First-principles data

| Compound | Symmetry | Case | Theory | Remark | Result |
|---|---|---|---|---|---|
| amorphous HfO2 surface bearing 6.7 OH groups per nm² | - | bis(ethylcyclopentadienyl)ruthenium adsorbed on a full inhibitor layer of bis(dimethylamino)dimethylsilane (bound by SiMe2(NMe2)2 + H* → SiC4H12N* + C2H7N; 1.7 per nm²), in-plane cell area 1.19 nm² | r2SCAN+rVV10 | not checked against measurements; one patch of a glass that a learned potential made | molecular adsorption energy (negative if bound) -0.80 eV |
| anatase TiO2 | I41/amd | Na on Ti's site | DD-RSH-CAM | - | ZPL position for electron capture by a center of charge -2 2.61 eV; relaxation energy for electron capture in charge state -2 1.82 eV; average phonon energy for electron capture in charge state -2 56 meV; lower bound to the Huang-Rhys S factor for electron capture at a centre in charge state -2 32.5; configuration-coordinate crossing-point barrier for electron capture by the -2 charge state 0.08 eV |
| low-density non-crystalline InGaZnO4 (mass density 5.53 g/cm³) | - | O atom (bonded to 1 In and 2 Ga; 3.46 Å from the defect) at an O vacancy holding one H (charge -1; as H on metal; the missing O was bonded to 4 In; nearest metals In at 1.9 Å, In at 2.0 Å, In at 2.5 Å, In at 2.7 Å and Ga at 3.6 Å) | LAK on r2SCAN geometries | such values missed their lab check; a learned potential made the glass; metals trap two of the electrons, and in HSE06 such forms are almost never as stable as charge +1; includes a lasting rearrangement of the glass | ¹⁷O C_Q 5.38 MHz |
| amorphous SiO2 surface bearing 4.1 OH groups per nm² | - | tricarbonyl(trimethylenemethane)ruthenium adsorbed on a full inhibitor layer of methanesulfonic acid (bound by MeSO3H + OH* → CH3SO3* + H2O; 3.4 per nm²), in-plane cell area 1.45 nm² | r2SCAN+rVV10 | one patch of a glass that a learned potential made; the slab has a lower form | shortest distance from the molecule's O to the surface's Si 3.18 Å; elevation of the precursor's Ru above the highest non-hydrogen atom of the undisturbed layer 0.7 Å; net QTAIM (Bader) charge of the adsorbed species 0.00 e |
| gallium zinc oxide (amorphous, 1 Ga per 2 Zn) | - | Zn atom (neighbours O at 1.82, 1.84 and 2.23 Å; nearest metal Zn at 3.05 Å; 2.23 Å from the defect) at an O vacancy (charge +2; the missing O was bonded to 1 Ga and 3 Zn; nearest metals Ga at 2.1 Å, Zn at 2.2 Å, Zn at 2.4 Å, Zn at 3.1 Å and Zn at 3.1 Å) | HSE06 ΔSCF on r2SCAN geometries | not checked against measurements; a learned potential made the glass; without the cell's charged background, about 0.2 eV higher per unit of positive charge | EB(Zn 2p) − ⟨EB(Zn 2p, defect-free film)⟩ 1.13 eV |
| removal of one hydrogen atom from an isolated GaHCl2 molecule to leave GaCl2 | - | - | ωB97M-V//ωB97X-D3(BJ) | not checked against measurements | bond strength (BDE, 0 K) 3.27 eV |
| gas-phase dissociative electron attachment e⁻ + SiCl2(NMe3) → SiCl(NMe3) + Cl⁻ | - | - | r2SCAN-D4//ωB97X-D3(BJ) | not checked against measurements | thermodynamic threshold energy at 0 K 0.80 eV |
| rock-salt NbC | Fm-3m, cubic | grain-boundary-free, perfectly rough surfaces (p = 0), orientationally averaged | PBEsol + a Boltzmann size-effect model | not checked against measurements; its bulk resistivity comes from a calculation that missed its lab check | ρ_film (5 nm, 295 K) 24.9 μΩ cm; ρ_film (10 nm, 295 K) 21.2 μΩ cm; ρ_film (20 nm, 295 K) 19.4 μΩ cm; ρ_film (50 nm, 295 K) 18.5 μΩ cm |
| reaction 10 Al(CH3)2Cl(g) + TiF4(g) + 7/2 H2(g) → TiAl(s) + 4 Al(CH3)2F(g) + 5 Al(CH3)Cl2(g) + 7 CH4(g) | - | - | RPBE//rev-vdW-DF2 | this method missed its lab check, putting depositions too far uphill | reaction energy from total electronic energies -4.57 eV; ΔrG at 200 °C, pi = 1 bar for every gas -4.20 eV; ΔrG at 300 °C, pi = 1 bar for every gas -4.23 eV; ΔrG at 400 °C, pi = 1 bar for every gas -4.25 eV |
| SiH4 on Si-terminated NiSi2(111) | - | - | optB88-vdW//rev-vdW-DF2 | the same calculation in rev-vdW-DF2 missed its lab check | adsorption energy E_ads (negative = bound) -0.26 eV |
| P42/nmc-phase Hf0.5Zr0.5O2 with 12.5% V cation substitution compensated by vacancies on 3.12% of the cation sites | - | fully relaxed, single Zr14Hf13V4O64 SQS | r2SCAN+rVV10 | not checked against measurements; the tetragonal cell is distorted, and is tetragonal only on average | calculated energy gap (counting any defect levels) 2.4 eV |
| (0001)-oriented wurtzite-phase ZnO, surface-hydroxylated to 5.6 bridging OH groups/nm² | - | surface O atom (bonded to H and 2 Zn; donating an H bond to O; 0.1 Å above the adsorbate-free surface's top heavy atom) beside the adsorbed product of the step O-H* + Hf(NMe2)4 → O-Hf(NMe2)3* + HNMe2, areal coverage of 0.92 per square nanometer | r2SCAN on r2SCAN+rVV10 geometries | the slab has an unscreened polarization field; the product may have lower forms | Bader atomic charge q(O) in the electronic ground state -1.29 e; QTAIM charge of O in the presence of the core hole, including the hole's charge -0.82 e |
| Hf-doped rutile TiO2 (1 Hf replacing Ti in 8 formula units) | - | pseudomorphic (101) layer on IrO2, P-1 symmetry | r2SCAN+rVV10 | not checked against measurements; for one orientation of the dopants | relative contribution of O orbitals to the VB edge 0.98; Ti contribution to the conduction band minimum 0.94 |
| the aqueous cleavage of the Si-O bond of Si(OH)F2-OSiH3 (a cluster model of SiO2) by HF with HCl | - | 3 further explicit waters, etchant at 1 mol/L, its parts already together, associative path | r2SCAN-D4/SMD//B3LYP-D4 | this method missed its lab check | G(reactant complex) − G(separated reactants) at 25 °C 19.0 kJ mol⁻¹; Gibbs free energy of the first transition state (Si-F bond formation and H transfer) relative to the separated reactants at 25 °C 42.3 kJ mol⁻¹; Gibbs free energy of the intermediate (adduct) relative to the separated reactants at 25 °C 23.8 kJ mol⁻¹; ΔG(TS2, Si–O cleavage + H transfer) vs. separated reactants at 25 °C 41.5 kJ mol⁻¹; Gibbs free energy of the product complex relative to the separated reactants at 25 °C 14.9 kJ mol⁻¹ |
| Bi_6 on one layer of hexagonal BN (h-BN) | - | adsorption only, no surface reaction | r2SCAN+rVV10 | this method missed its lab check; the flat form may be barely stable, or a saddle | energy of the heaped or upright form less the flat-lying form -2.06 eV |
| the gas-phase reaction ScCl3(AsH3) → ScCl3 + AsH3 | - | - | PBE0-D3(BJ) | not checked against measurements | enthalpy of bond dissociation at 298 K 78.5 kJ mol⁻¹; ΔS of reaction at T = 298 K and p = 1 bar 135 J/(mol K) |
| SrCu2Si2 | I4/mmm | (110) top surface, current in that plane and perpendicular to [1-11], single crystal with fully diffuse surfaces | r2SCAN + a Boltzmann size-effect model | not checked against measurements; its bulk resistivity comes from a calculation that missed its lab check | 295 K resistivity of a square nanowire, 5 nm × 5 nm cross-section 36.5 μΩ cm; 295 K resistivity of a square nanowire, 10 nm × 10 nm cross-section 23.3 μΩ cm; 295 K resistivity of a square nanowire, 20 nm × 20 nm cross-section 16.6 μΩ cm |
| CH3OH adsorbed on Mo(321) | - | - | detailed balance with unit sticking on rev-vdW-DF2 | this method missed its lab check on binding energies | lg(k_des/s⁻¹) at T = 200 °C 5.8; lg(k_des/s⁻¹) at T = 300 °C 7.6; lg(k_des/s⁻¹) at T = 400 °C 8.8 |
| freestanding (110)-oriented tetragonal ZrO2 (P42/nmc) thin film with a thickness of 6 cation layers | - | Miller indices referred to a 3.6 × 3.6 × 5.2 Å cell, 2 HCl adsorbed per 26 Å² surface cell on each side | one-shot HSE06 on r2SCAN+rVV10 orbitals and geometries | not checked against measurements | energy of the parent bulk crystal relative to the bulk monoclinic (P21/c) phase 96.6 meV per cation |
| amorphous mixed oxide of indium, gallium and zinc in the atomic proportions 10:1:1 | - | In atom (bonded to 5 O and 1 H; to 5 O without the defect; 2.10 Å from the defect) at an O vacancy holding two H (charge 0; as two H on metals; the missing O was bonded to 3 In and 1 Zn; nearest metals In at 2.1 Å, In at 2.2 Å, Zn at 2.3 Å, In at 3.1 Å and In at 3.2 Å) | LAK on r2SCAN geometries | such values missed their lab check, which had only other elements; a learned potential made the glass | C_Q(¹¹⁵In) 190 MHz |
| Cu 6-atom cluster on the bare (001) face of tetragonal W2N (β-Mo2N-type) | - | most favorable stacked or standing-up configuration | DFT (PBEsol) | the surface is metastable, as it has a lower form | min. d(Cu–Cu), intracluster 2.32 Å; shortest distance to a surface N atom 2.02 Å; net atomic charge summed over the cluster, Bader method -0.41 e; μ_spin(cluster), Hirshfeld 0.0 μB; energy to detach the cluster from the support with its shape held frozen (positive if bound) 8.90 eV |
| Ca single atom on pristine 1T-phase HfS2 monolayer, free-standing | - | at the first-order saddle point of the penetration path | r2SCAN+rVV10 | - | out-of-plane distance from the centre plane of the sheet 0.00 Å; atoms-in-molecules (AIM) charge on Ca 1.33 e; shortest Ca–S distance d_min 2.70 Å; shortest Ca–Hf distance d_min 2.79 Å; energy penalty for distorting the sheet 4.86 eV |
| third intermediate in the aqueous cleavage of the Si-N bond of Si(NH2)3-NH2 (a cluster model of silicon nitride) by HO2⁻ (keeping its O-O bond) | - | 3 further explicit waters, etchant at 1 mol/L, associative path; at this point: adduct | B3LYP-D4/C-PCM | - | length of the Si–N bond to the leaving group 2.111 Å; interatomic distance between Si and O in the new bond 1.748 Å; ∠(new bond, bond to LG) 175 degrees |
| bare Cu(111) slab | - | reaction [C2H3O2]* + Hf(NMe2)4 → NMe2* + [C2H3O2]Hf(NMe2)3* (Hf(NMe2)4 = tetrakis(dimethylamido)hafnium) at a full inhibitor layer of acetic acid (bound by AcOH → C2H3O2* + ½ H2; 6.7 per nm²), less one molecule per cell,, at a gas pressure of 10 Pa, in a 1.48 nm² simulation cell | transition-state theory on rev-vdW-DF2//r2SCAN+rVV10 | not checked against measurements; from a constrained structure, not a true saddle; the top may be a constrained point on the way into the layer; with estimated vibrations | Arrhenius activation energy Ea with the adsorbed state as initial state, T = 250 °C 0.50 eV; log10 of the first-order rate constant for reaction of the adsorbed species, in s⁻¹, at 250 °C 5.1; log10(k_−1/s⁻¹) for the reverse step at 250 °C 9.0; log10(forward TOF / s⁻¹) at 250 °C, without the back reaction -5.3 |
| (001)-stacked superlattice of perovskite-structured SrTiO3 and BaZrO3 | - | 2 and 2 cation planes in turn, stress-free, space group Pc, pseudocubic axes a ≤ b, single domain at 0 K and fixed strain | DFT (PBEsol) | the same calculation in r2SCAN+rVV10 missed its lab check; the cell is polar, so this may be a frozen ferroelectric's response; omits the quantum motion that keeps real SrTiO3 non-polar | lowest principal static k-value 29.7; intermediate principal static dielectric constant 39.3; max. principal static k-value 54.2 |
| the gas-phase reaction MgFCl → MgCl + F | - | - | a collision-limit estimate on ωB97M-V//PBE0-D3(BJ) | not checked against measurements | log10(k∞,max/s⁻¹) at 200 °C -47.4; log10(k∞,max/s⁻¹) at 300 °C -36.2; log10(k∞,max/s⁻¹) at 400 °C -28.4 |
| H-passivated Ge(111), one H per top Ge | - | reaction Ge-H* + Hf(NMe2)4 → Ge-Hf(NMe2)3* + HNMe2 (ligand exchange on a hydrogen-ended surface), in-plane supercell area 1.25 nm² | rev-vdW-DF2//r2SCAN+rVV10 | not checked against measurements | adsorption energy before reaction (negative if bound) -0.53 eV; reaction energy from separated reactants to separated products -0.42 eV; E(adsorbed products) − E(separated reactants), before desorption -0.79 eV; energy required to desorb the gaseous product 0.37 eV |
| HfZrO4 | Pc | interstitial H next to interstitial H, an ordered alloy, in its lowest form at each charge | DFT (r2SCAN) | the pair may not be bound; not checked against measurements | (2+/0) charge transition level above the VBM 2.96 eV; pressure dependence of the (+2/0) level above EV, d(ET − EV)/dP 4 meV/GPa; d[EC − ε(+2/0)]/dP 9 meV/GPa |
| breaking of the Ta-O bond in a cluster model of Ta2O5, TaO(OH)2-OTaO(OH)2, on reaction with HF in the aqueous phase | - | microsolvated by 3 extra waters, 1 mol/L etchant, metal binds the entering ligand first | LC-ωPBE-D3(BJ)/SMD//B3LYP-D4 | this method missed its lab check; includes the metal's uptake of water; the metal may hold too few waters; forms with a further bridge, which can be much lower, were left out | Gibbs free energy of the product complex relative to the separated reactants at 25 °C -85.3 kJ mol⁻¹ |
| polar o-ZrO2 co-doped with cation-site Y (3.12%) and anion-site F (1.56%) | - | mechanically free, single Zr31YO63F SQS, monodomain, long axis as 1, polarization as 3, sign of P taken from the fluorite reference | r2SCAN+rVV10 | not checked against measurements | piezoelectric tensor component e33 -1.61 C/m²; piezoelectric tensor component e31 -1.62 C/m²; piezoelectric tensor component e32 -1.86 C/m²; piezoelectric tensor component e15 -0.25 C/m²; piezoelectric tensor component e24 0.72 C/m² |
| porous low-k organosilicate glass (SiCOH) with two methyl groups per three Si atoms (simulated as Si27C18O45H54) | - | reaction Si-CH3 + H2 → Si-H + CH4 of one molecule with one Si-CH3 bond, lowest among the bonds of this kind examined | rev-vdW-DF2 on r2SCAN+rVV10 geometries | barely checked against measurements; the glass is a bond-switching model; probably about 0.2 eV too low, to judge by coupled cluster on molecules | saddle-point energy (isolated molecule + pristine glass taken as zero) 2.87 eV |
| loss of OH from gas-phase AsO(OH)2⁺ to form AsO(OH)⁺ | - | - | ωB97M-V//ωB97X-D3(BJ) | not checked against measurements | dissociation energy at 0 K 2.89 eV |